Computed values

Formula	Space group	Case	Functional	Remark	Result
gaseous BCl3(NHMe2)	-	name: trichloro(dimethylamine)boron	binary-encounter-Bethe (BEB) theory on G0W0 levels//ωB97X-D3(BJ)	not checked against measurements	total electron-impact ionization cross section at 100 eV 20.0 Å²; total electron-impact ionization cross section at 200 eV 15.6 Å²; total electron-impact ionization cross section at 500 eV 8.96 Å²; total electron-impact ionization cross section at 1000 eV 5.39 Å²
N2H4* + F* -> NH2NH* + HF* on Pt (111)	-	-	harmonic transition-state theory on rev-vdW-DF2	this method missed its lab check on barriers	log10 of the backward rate constant in s⁻¹ (300 °C, per site at unit coverages) 7.4
gas-phase reaction Sr(NEt2)2 → Sr(NEt2) + NEt2	-	-	a collision-limit estimate on ωB97M-V//PBE0-D3(BJ)	not checked against measurements	log10 of an upper bound on the high-pressure rate constant in s⁻¹ (400 °C) -1.8
antipolar Pbca-HfO2 with 6.25% of the host cations replaced by gadolinium and 1.56% of the oxygen sites left vacant to compensate	-	lattice-matched to the polar phase's (111) plane under -1% biaxial strain, own minimum-energy orientation, cation disorder from a single Hf30Gd2O63 SQS	r2SCAN	not checked against measurements	energy relative to the polar Pca21 film -13.5 meV per formula unit
HfZrO4	Pc	F on O's site next to Sc on Hf's site, polar orthorhombic phase, Hf and Zr in alternate (001) planes, charge +1, spin 1/2, on the O site with 2 Hf and 1 Zr at a mean 2.11 Å, about C1 symmetry, nucleus: Sc with 6 O at 2.07 to 2.25 Å and 1 F at 2.15 Å, part of the defect, 2.25 Å from the atom with the most spin	HSE06	not checked against measurements; a lower, rearranged state exists	quadrupole coupling eQVzz/h of ⁴⁵Sc 17.2 MHz; field-gradient asymmetry η 0.24
a-InGaO (In:Ga = 1:2)	-	In atom (bonded to 5 O and 1 H; to 6 O without the defect; 2.11 Å from the defect) at interstitial H (charge -1; as H on metal; nearest metals Ga at 1.7 Å, In at 2.1 Å, Ga at 2.5 Å, Ga at 3.1 Å and Ga at 3.4 Å)	r2SCAN	not checked against measurements; a learned potential made the glass; usually not the lowest form at this charge; without the cell's charged background, about 0.2 eV higher per unit of positive charge; with the core hole its sign may differ	initial-state In 1s binding-energy shift (relative to its element's mean in the defect-free film) 0.36 eV; initial-state In 1s binding-energy shift (relative to the same atom without the defect) 0.18 eV
diffusion of the O self-interstitial along the Σ13 (510)[001] symmetric tilt grain boundary in rock-salt MgO	-	in the 0 charge state	DD-PBE0	the same calculation in r2SCAN missed its lab check; not relaxed in its magnetic state; a lower path may exist	migration barrier (along [001]) 1.86 eV; migration barrier in the easiest direction minus the bulk's 0.15 eV; migration barrier in the easiest direction minus the bulk's, plus the segregation energy -2.03 eV
bixbyite In2O3	Ia-3	N on O's site next to W on In's site, in its lowest form at each charge	DD-r2SCAN	the pair may not be bound; not checked against measurements	relaxation volume (charge +4, Fermi level at the valence band top) 8.0 Å³; relaxation volume (charge +4, Fermi level at the conduction band bottom) 30.8 Å³; slope of the formation energy with tensile biaxial strain in the (001) plane (charge +4, Fermi level at the valence band top, minimum over orientations) -137 meV/%; slope of the formation energy with tensile biaxial strain in the (001) plane (charge +4, Fermi level at the valence band top, maximum over orientations) -58 meV/%; slope of the formation energy with tensile strain under uniaxial stress along [110] (charge +4, Fermi level at the valence band top, minimum over orientations) -62 meV/%; slope of the formation energy with tensile strain under uniaxial stress along [110] (charge +4, Fermi level at the valence band top, maximum over orientations) 10 meV/%
InMe3 adsorbed on bare amorphous HfO2	-	coverage 0.84 per nm², reacted: split into InC2H6 (on O) and CH3 (on Hf), 1 In-C bond opened	HSE06-D3//r2SCAN+rVV10	not checked against measurements; one small patch, and a learned potential made the glass; other products may be lower	reactive adsorption energy from the gas (negative if exothermic) -2.25 eV
tetragonal Ru2Al3	I4/mmm, No. 139	Sn at the Al position (Sn_Al), energetically preferred site among the inequivalent ones	r2SCAN	not checked against measurements	solution energy (against bulk Sn and bulk Al) 1.16 eV
gaseous Mo(OAc)2	-	name: bis(acetato)molybdenum	binary-encounter-Bethe (BEB) theory on G0W0 levels//ωB97X-D3(BJ)	not checked against measurements	total electron-impact ionization cross section at 70 eV 21.3 Å²; total electron-impact ionization cross section at 100 eV 21.3 Å²; total electron-impact ionization cross section at 200 eV 17.7 Å²; total electron-impact ionization cross section at 500 eV 10.8 Å²; total electron-impact ionization cross section at 1000 eV 6.63 Å²
bare Cu(111) substrate	-	ordered monolayer of the alcohol C10H5F17O (R-OH → RO* + ½ H2, R = 1H,1H,2H,2H-perfluorodecyl), areal density 3.04 nm⁻², 1-molecule supercell	rev-vdW-DF2	this kind of calculation missed its lab check	monolayer thickness (from the uncoated surface's top atom to the molecules', not counting H) 11.8 Å
short-circuited metal-ferroelectric-metal capacitor with (001)-oriented Pca21 ZrO2 and RhAl(110) electrodes	-	8 cation planes thick, CsCl-type RhAl strained to fit the film, abrupt single-domain model, polarization counted from cubic fluorite, polarized from bottom to top, with one O moved from the film's outermost layer into the electrode at the bottom interface, one per 80 Å², neutral cell	r2SCAN+rVV10	not checked against measurements; the moved atom left the layer that it was put in	number of electrons that the defect gives the bottom electrode's own atoms (Bader) -0.45; number of electrons that the defect gives the top electrode's own atoms (Bader) 0.09; Bader charge of the moved O -1.56 e; depth of the moved O past the electrode's first metal plane 0.35 Å
CdTe	-	F at the Te position (F_Te), charge +1, atom: Te with 4 Cd at 2.76 to 2.87 Å, 5.4 Å from the defect	r2SCAN	-	Bader charge of Te (ground state) -0.58 e; change in the Bader charge of Te (from the perfect crystal) 0.02 e
wurtzite GaN with 8.33% Cr on the cation sublattice	-	single-domain, fully relaxed Ga44Cr4N48 supercell, one special quasi-random structure	HSE06	not checked against measurements	piezoelectric constant e33 0.84 C/m²; piezoelectric constant e31 -0.43 C/m²; piezoelectric constant e15 -0.21 C/m²; piezoelectric constant e31,f of a clamped film -0.69 C/m²
the reaction HCOOH* → HCOO* + H* on Ru(10-15) precovered with 1.2 dmpd per nm²	-	1.69 nm² cell, dmpd: 2,4-dimethylpentadienyl	r2SCAN+rVV10//rev-vdW-DF2	the same calculation in rev-vdW-DF2 missed its lab check on clean surfaces' barriers; any barrier to entering the layer is left out	energy of the transition state relative to the gas-phase reactant -1.04 eV